Calculated properties

When Sr2GeO2S2 (space group C2/m) is calculated with DFT-LDA (remark: doubtful), the electron effective mass is 0.31 m₀.

We ran DFT (PBEsol) on Li3 Nb4 (space group P6/mmm, #191) and found that its V/N is 16 Å³ per atom.

We ran r2SCAN meta-GGA on La1 Rb2 Te4 Y1 (space group P2/m, #10) and found that its a-axis length is 8.028 Å, its lattice constant b is 4.632 Å, its lattice parameter c is 8.916 Å, its density ρ is 4.772 g cm⁻³, its mean nearest-neighbour distance is 3.282 Å and its lattice angle β of the conventional cell is 107.4 °.

We ran DFT (PBEsol) on Ir1 Mn1 Pt1 Ti1 (space group Pmmm, #47) and found that its magnetization M is 0.6 μB/atom.

We ran DFT (PBEsol) on chalcopyrite lithium indium telluride and found that its bulk modulus K is 26 GPa.

When CCl2F2 (space group Fdd2) (at 2 GPa) is calculated with rev-vdW-DF2, the electron effective mass is 2.32 m₀.

When Ni4AuIn (space group C2/m) is calculated with BEEF-vdW, the V/N is 14 Å³ per atom.

When Cu1 La2 Mn1 Si4 (space group Amm2, #38) is calculated with PBEsol+DMFT, the calculated band gap is 0.0 eV.